[PBEsol+D3(BJ)] Bi6Sb2Se7S5, 2D slab (remark: doubtful: it includes the strain energy of another functional's geometry): alloy formation energy referenced to the corresponding Bi3SbSe6 and Bi3SbS6 sheets = 8.806 meV/atom